Computed values

crystal, symmetry, system, functional, cleavage energy Ecl [J/m²]
ordered MoSSe₀.₅Te₀.₅, Cm, "two-dimensional crystal, 1-layer-thick film", MACE-MPA-0+D3(BJ) (machine-learned potential), 0.53
beta-tellurium monoiodide, -, "two-dimensional crystal, 1-layer-thick film", rVV10, 0.34
1T-tantalum disulfide, -, "two-dimensional crystal, 2L", r2SCAN+D3(BJ), 0.48
Sn3GeSSe7, Cm, "sheet, 1 layer", rVV10, 0.39